Simulation summary

SG4 run on ordered SrZn0.5Cd1.5GaSi (C2) finished: ΔHf = -0.3 eV per atom